MS-B86bl predicts that a zirconium dopant on a vanadium site (Zr_{V}) in CV2 (space group P-3m1) (on 1 of 18 sublattice sites) (remark: doubtful: it includes the strain energy of another functional's geometry) has a substitution energy E_sub of 0.98 eV. mBEEF predicts that MgSiSbAs (space group I212121) has a formation energy per atom of -0.23 eV/atom. SevenNet-l3i5 (machine-learned potential) predicts that Ir2PdSn4(10-11) surface (space group R-3m) (thickness t = 10.8 Å) has a specific surface energy of 0.62 J/m². HSE06 predicts that In substituting for Hg in Ba2Hg (space group I4/mmm) (1 in 9) has a mean density of states in a window of roughly ±0.4 eV centred on EF of 0.799 states/eV per atom.